DFT results

Si, oxygen on a lattice site (OSi), total spin moment of 1 μB in the +1 charge state and 0 μB in the 0 charge state | HSE06 (remark: it has rearranged away from the named sites) | (+1/0) level relative to the valence band maximum 0.09 eV | (+1/0) level's depth below the conduction band minimum 1.05 eV; vs measured: Si (Fd-3m): defect level below the conduction band 0.16 eV (for O, donor, deep level), defect level below the conduction band 0.16 eV (for O, donor)
reaction Si3H8* + Cl* → SiH3SiH2SiH2* + HCl* on Ru/Si-terminated CsCl-type RuSi(110) precovered with 7.2 Cl per nm², simulation cell of 0.97 nm² in the surface plane | harmonic transition-state theory on rev-vdW-DF2 (remark: this method missed its lab check on clean surfaces' barriers; an adsorbed state may be short-lived; the surface itself rearranges; the layer rearranges into a higher form than its reference, and a lower one may exist; the barrier may be too high, as the path starts above the reactants' lowest state; the barrier may be too low, as DFT didn't follow the whole path) | log10 of the reverse rate coefficient in s⁻¹ per surface site at 300 °C, for unit coverages of the reacting species 0.5
a free-standing (-111) film of 6 cation layers cut from monoclinic (P21/c) Hf0.5Zr0.5O2, Hf and Zr in alternate planes, bare, doped with 2 Nd for Hf and 1 O vacancy per 44 Å² cell, dopants in the outermost cation layer | one-shot HSE06 on r2SCAN+rVV10 orbitals and geometries (remark: the same calculation in r2SCAN+rVV10 missed its lab check) | Nd segregation energy relative to the central layer of the film, negative for favorable segregation -1.300 eV per Nd
clean GaSb(110), reaction Sb2(g) → Sb2* (adsorption of a growth species), 1.58 nm² cell | RPBE//r2SCAN+rVV10 (remark: not checked against measurements) | energy change on adsorption ΔE -1.12 eV